Computed values

At the DFT (LDA) level, the (112) surface of BaCaN4 (C2/m) shows a workfunction of 2.40 eV.
According to DFT-PBEsol, a (110) slab of intermetallic RuRhAl2 (Fm-3m, #225) has a workfunction of 4.80 eV.